Simulation summary

- HgSb4Sn2Zn (I-4, tetragonal), +4.5% [110]/[001] shear strain: DFT-LDA strain energy E_s 5.732 meV per atom, tangential stress 1.286 GPa
- NbO4Ti (Cmmm, orthorhombic): r2SCAN meta-GGA near-Fermi-level density of states (DOS, window half-width ≈ 0.2 eV) 0.574 states/eV per atom
- CdMgS2SeSn (Cm, monoclinic): PET-OMat-S (machine-learned potential) formation energy per atom -0.72 eV/atom
- Ba3Br2Cl4 (Amm2): revPBE0 (remark: doubtful: it includes the strain energy of another functional's geometry) mixing enthalpy with respect to P-62m BaBr2 and P-62m BaCl2 27.65 meV per atom